Simulation summary

With r2SCAN with HSE06 band edges, we obtain for S_O in rutile hafnia (remark: further charges may be stable) an emission width at 300 K (electron capture at charge +2) of 1.02 eV.

Calculations on Ni_Al in wurtzite aluminum nitride with r2SCAN with HSE06 band edges yield a zero phonon line (electron capture at charge 0) of 2.92 eV, a relaxation energy (electron capture at charge 0) of 0.63 eV, a mean phonon energy (electron capture at charge 0) of 86 meV, a lower bound on the Huang Rhys factor (electron capture at charge 0) of 7.3, a classical barrier to nonradiative capture (electron capture at charge 0) of 2.10 eV and an emission peak if radiative (electron capture at charge 0) of 2.29 eV.